## K2PtO2 [Cmc21]
HSE06 results
computed minimum direct band gap: 3.63 eV
computed E_gap with SO coupling: 3.50 eV
computed SOC-corrected minimum direct gap: 3.62 eV

## ordered Cs0.5Na0.5MgAs [P4mm, no. 99]
r2SCAN+rVV10 results
occupation n_5p per Cs atom: 6.0
occupied Cs 5p band center relative to the valence band maximum: -8.99 eV
occupation n_4s per As atom: 1.8
occupied As 4s band center relative to the valence band maximum: -9.61 eV
occupation n_4p per As atom: 4.9
occupied As 4p band center relative to the valence band maximum: -1.41 eV

## F9 In1 Tl3 V2 [C2/m, no. 12]
HSE06 results
maximum absolute local magnetic moment on V (atomic-sphere integration): 1.86 μB

## CrB-type YSi [Cmcm, no. 63]
r2SCAN results
Y 4d contribution to N(EF) in states per eV per Y atom: 0.73
Si 3p contribution to N(EF) in states per eV per Si atom: 0.15

## Pt2ZnAl2 [P4/mbm]
r2SCAN results
N(EF) including spin-orbit coupling: 0.24 per eV per atom
cohesive energy with SOC: 4.57 eV per atom

## Au1 Fr2 I5 [I4mm, no. 107]
r2SCAN+rVV10 results
occupation n_5d per Au atom: 9.4
occupied Au 5d band center relative to the valence band maximum: -4.03 eV
occupation n_5p per I atom: 5.4
occupied I 5p band center relative to the valence band maximum: -1.66 eV

## Ba1 Sb2 Sr2 [P-3m1, no. 164]
r2SCAN+rVV10 results
n-type DOS effective mass: 1.4 mₑ
effective density of states for electrons at T = 300 K: 4.1e+19 per cm³
energy offset of the second conduction band from the first: 1.01 eV
valence-band hole effective mass: 0.86 mₑ
valence band DOS mass: 1.5 mₑ
valence band effective density of states Nv at 300 K: 4.6e+19 per cm³

## In5 Pd6 Y1 [Cmmm, no. 65]
r2SCAN results
optical absorption per unit volume of a small spherical particle in water between 400 and 700 nm: 22 μm²/μm³
optical absorption per unit volume of a small spherical particle in water between 700 and 1350 nm: 6.3 μm²/μm³

## C6 Hf5 Nb1 [C2/m, no. 12]
r2SCAN results
remark: metallic, and in good metals electrons carry most of the heat
electronic thermal conductivity from the Wiedemann–Franz law at 300 K: 45 W m-1 K-1
K/μ: 1.26
compressional wave velocity: 6.67 km s⁻¹
transverse elastic wave velocity vt: 4.15 km s⁻¹
mean acoustic wave velocity: 4.57 km s⁻¹
Debye temperature θD: 590 K
lower limit of lattice thermal conductivity: 1.6 W m-1 K-1

## Ce1 Cu1 Ra1 S3 [Cmcm, no. 63]
r2SCAN+rVV10 shifted to the HSE06 gap results
refractive index na at 589 nm: 2.35
b-axis refractive index at 589 nm: 2.26
n (E ∥ c, λ = 589 nm): 2.36

## Ba1 F1 Li1 S1 [P4/nmm, no. 129]
r2SCAN results
Vzz(Li): 0.045 ×10²¹ V/m²
lithium electric field gradient (EFG) asymmetry parameter: 0.00
unsigned quadrupole coupling constant (QCC) of Li: 0.043 MHz
highest zero-field quadrupole resonance frequency of the Li nuclei: 0.022 MHz
Vzz(Ba): 1.55 ×10²¹ V/m²
barium electric field gradient (EFG) asymmetry parameter: 0.00

## Sc3Rh3Ge2Si [P-62m]
r2SCAN results
mean imaginary dielectric constant ε₂ due to interband transitions at wavelengths of 800 to 2500 nm: 20

## Al1 Ru5 Ta4 [P4/mmm, no. 123]
r2SCAN results
worst-axis resistivity scaling figure of merit ρ0 × λ: 42.8 ×10⁻¹⁶ Ω m²
degree of transport spin polarisation: -2 %

## SrFeSn(PO4)3 [R-3], 119Sn Mössbauer spectrum
r2SCAN results
Sn Mössbauer shift δ (w.r.t. CaSnO3 or SnO2): -0.27 mm/s
Mössbauer quadrupole splitting of tin: 0.06 mm/s
Vzz(Sn): -0.68 ×10²¹ V/m²
tin electric field gradient (EFG) asymmetry parameter: 0.00

## Cu1 Fe3 O12 Sr4 [Im-3m, no. 229]
r2SCAN+U results
unscreened plasma energy of the conduction electrons: 3.16 eV
solar absorptivity of the opaque material: 60 %
daylight transmittance of a 10 nm film: 63 %
mean imaginary dielectric constant ε₂ due to interband transitions at wavelengths of 800 to 2500 nm: 7.7

## Y4CuGa3 [P4/mmm]
r2SCAN results
unscreened plasma energy of the conduction electrons: 3.41 eV
smallest principal value of unscreened ħω_p: 3.31 eV
lowest plasmon frequency: 13.35 eV
−ε1/ε2 at 633 nm: 0.02
solar absorptivity of the opaque material: 44 %
daylight transmittance of a 10 nm film: 21 %

## Co3 Rh1 Te8 [C2/m, no. 12]
r2SCAN+rVV10 results
elastic constant C44: 38.1 GPa
elastic constant C55: 17.8 GPa
elastic constant C66: 18.7 GPa
elastic constant C15: 0.4 GPa
elastic constant C25: 9.5 GPa
elastic constant C35: -8.5 GPa

## F4 Pd1 Tl2 [I4/mmm, no. 139]
r2SCAN results
formation enthalpy: -1.72 eV per atom

## Bi1 Ni1 O6 Pu1 [P-31c, no. 163]
r2SCAN+U results
Vzz(Bi): -6.94 ×10²¹ V/m²
bismuth electric field gradient (EFG) asymmetry parameter: 0.00
unsigned quadrupole coupling constant (QCC) of Bi: 70.8 MHz
highest zero-field quadrupole resonance frequency of the Bi nuclei: 11.8 MHz
Vzz(Ni): -1.05 ×10²¹ V/m²
nickel electric field gradient (EFG) asymmetry parameter: 0.00

## Fe1 Mn3 Ni12 [P4/mmm, no. 123]
r2SCAN results
formation enthalpy: -0.19 eV per atom

## Cl2 O2 Pb4 S1 [C2/m, no. 12]
r2SCAN+rVV10 results
hole effective mass mh* at 5° from [001]: 0.54 mₑ
hole mass along the b-axis: 0.58 mₑ
hole mass 5° off the bc-plane normal: 6.2 mₑ

## NdRuSi2 [P21/m]
r2SCAN results
unscreened plasma energy of the conduction electrons: 3.68 eV
smallest principal value of unscreened ħω_p: 2.93 eV
lowest plasmon frequency: 17.02 eV
solar absorptivity of the opaque material: 52 %
daylight transmittance of a 10 nm film: 30 %
width of the photon-energy range with hyperbolic dispersion: 0.00 eV

## Au2 Ba3 P4 Zn2 [P-3m1, no. 164]
r2SCAN results
N(EF) including spin-orbit coupling: 0.11 per eV per atom

## Au1 S1 Te2 [P-1, no. 2]
r2SCAN+rVV10 results
occupation n_5d per Au atom: 9.6
EF-referenced center of mass of the occupied Au 5d partial DOS: -4.52 eV
occupation n_5s per Te atom: 1.9
EF-referenced center of mass of the occupied Te 5s partial DOS: -11.42 eV
occupation n_5p per Te atom: 4.0
EF-referenced center of mass of the occupied Te 5p partial DOS: -3.43 eV